{"formula": "In4Sb2S9", "sg": "P-3c1", "xc": "r²SCAN+rVV10 with independent particles and HSE06's gap", "spread of the onset of absorption between polarisations [eV]": 0.18, "electronic permittivity by independent particles": 9.90, "limiting solar efficiency of a film 500 nm thick [%]": 27.8, "absorption coefficient at 589 nm [per μm]": 12.09}
{"formula": "Ba3Hf2O7", "sg": "I4/mmm", "case": "gap: HSE06, wavelength: 589, thickness: 500", "xc": "r²SCAN with independent particles and HSE06's gap", "spread of the onset of absorption between polarisations [eV]": 0.17, "absorption coefficient at 589 nm [per μm]": 0.00, "limiting solar efficiency of a film 500 nm thick [%]": 0.0, "electronic permittivity by independent particles": 3.92, "Abbe number": 41.2}